Mo3Cr3Ge2 [#155]
functional: PBEsol
N(E) within ~0.4 eV of E_F: 0.675 states/eV per atom

Al2Cu2NiPtTa2 [#115]
functional: BLYP
N(E) within ~0.4 eV of E_F: 0.475 states/eV per atom

CoNb3 [#223], Rh dopant on a Co site, 1 in every 8 substituted
functional: LDA
N(E) within ~0.4 eV of E_F: 1.058 states/eV per atom

BiNiAu [#216]
functional: PBEsol
N(E) within ~0.4 eV of E_F: 0.508 states/eV per atom

AgFr2F6 [#225], neutral Cu interstitial, 36-atom supercell
functional: PBEsol
remark: doubtful: the average over energy may be far from the value at the Fermi level itself, and can even change the other way
N(E) within ~0.4 eV of E_F: 0.167 states/eV per atom

Cu3SiTe4 [I-42m], neutral Te vacancy, 32-atom cell
functional: HSE06
N(E) within ~0.4 eV of E_F: 0.330 states/eV per atom

SnZr4C2Sb [#187]
functional: r2SCAN
N(E) within ~0.4 eV of E_F: 0.403 states/eV per atom

Ti6C3S2 [C2/m]
functional: PBEsol
N(E) within ~0.4 eV of E_F: 0.500 states/eV per atom
maximum zone-centre phonon frequency ω_max of the modelled cell: 658.6 1/cm

VTiTa3C5 [#160], Zr dopant on a Ta site (site 3 of 3), 1 in every 12 substituted
functional: r2SCAN
remark: doubtful: the cells may differ in a second way, such as a distortion that only some of them made, so their differences needn't come from the stated change
N(E) within ~0.4 eV of E_F: 0.315 states/eV per atom

Sn2Mo2Se7S [#6]
functional: r²SCAN+rVV10
N(E) within ~0.4 eV of E_F: 0.422 states/eV per atom
mixing energy relative to MoSnS4 and MoSnSe4 in the Pmmn structure: 1.721 meV/atom

InRhGd4 [#216], neutral interstitial Gd, 24-atom supercell
functional: r2SCAN
N(E) within ~0.4 eV of E_F: 0.835 states/eV per atom
degree of spin polarisation around E_F: 6.25 %
total spin magnetic moment of the cell: 130.8 μB
largest on-site spin moment: 7.624 μB

ZrPt5Sb [P4/mmm], Ta substituting for Zr, 1 in 4
functional: HSE06
N(E) within ~0.4 eV of E_F: 0.420 states/eV per atom